Computed values

Formula, Symmetry, Case, Method, Remark, Result
CoIr₂Si₂, No. 164, -, OFR2, -, volume 13 Å³ per atom
B19 WIr, -, -, OFR2, -, density of states within about 0.4 eV of the Fermi level 0.646 states/eV per atom
ordered Sn₀.₁₂₅Ge₀.₁₂₅Si₀.₇₅, No. 17, 2:2 superlattice, hybrid DFT (HSE06), -, mean distance from Sn to its 4 nearest neighbours 2.550 Å
Zr₂CuRh, No. 65, 2:2 superlattice, DFT-PBEsol, -, volume 17 Å³ per atom
La₂Au₈InAg, No. 115, 1:1 superlattice, hybrid DFT (HSE06), -, volume 21 Å³ per atom
VFeNiPt, No. 123, 1:1 superlattice, rMS-RPBEl, doubtful, net magnetic moment 0.2 μB per atom
Cr4CoRh, F-43m, 1 + 1 superlattice, AM05, doubtful: it includes the strain energy of another functional's geometry, formation energy 0.1 eV per atom
RuPSe, No. 14, -, DFT (r2SCAN), -, volume 16 Å³ per atom